[rev-vdW-DF2] reaction HI* → H* + I* on Al-terminated θ-CuAl2(001) precovered with 13.7 O per nm², in-plane cell area 1.46 nm² (remark: the layer has a lower arrangement that the search missed; the barrier may be far too high, as the path may not begin at the reactant's lowest pose; the saddle has no imaginary mode on a rigid slab; the surface itself rearranges; counts from the reactant's rearranged layer; the top may be too high, as its layer is in a higher form than the reactant's; may include a further rebuilding of the surface; the saddle is mainly another motion than the bond's breaking): TS I···H distance (bond cleavage) = 1.72 angstrom, net Bader charge of the adsorbate at the transition state = -0.18 e, zero-point vibrational energy correction to the forward reaction barrier = -0.03 eV